DFT results

Crystal; Space group; Functional; Density of states within about 0.2 eV of the Fermi energy [states/eV per atom]
HfIr2NiSi4; Pm; MS2; 0.504